{"compound": "Sn3SiO8", "space_group": "C2/m", "method": "r²SCAN", "mean distance d_avg of the 6 nearest atoms from the Si site [angstrom]": 1.828}
{"compound": "Cd4Mg2Se5Te", "space_group": "P3m1", "system": "at 0.5 GPa", "method": "HSE", "calculated E_g^dir [eV]": 1.070}
{"compound": "SbSc3Te2", "space_group": "Immm", "method": "PET-OMAD-S (machine-learned potential)", "bulk modulus [GPa]": 69}
{"compound": "PdPtY2", "space_group": "Fm-3m", "method": "vdW-DF3-opt2", "min. optical phonon freq. at Γ (imag. as negative) [1/cm]": 64.28}
{"compound": "Al5AsSb4", "space_group": "R3m", "method": "GGA-PBEsol", "stiffness matrix element C13 [GPa]": 30.75, "stiffness matrix element C33 [GPa]": 109.3, "stiffness matrix element C44 [GPa]": 26.77, "VRH Poisson's ratio": 0.272, "hardness (Vickers, empirical estimate) [GPa]": 4.566, "isotropic aggregate V_P [km s⁻¹]": 4.822}
{"compound": "IrScZn2", "space_group": "I4/mmm", "method": "GGA-PBEsol", "θ_D from elastic constants [K]": 312.4}
{"compound": "AsGaInP", "space_group": "I2_12_12_1", "method": "PET-OMAD-S (machine-learned potential)", "average κ_L at 300 K [W/mK]": 15.77, "average lattice thermal conductivity of the isotopically pure crystal at 300 K [W/mK]": 15.84}
{"compound": "KNaTl2O2", "space_group": "Cm", "method": "r²SCAN", "remark": "without LO-TO splitting", "highest Γ-point phonon frequency [1/cm]": 363}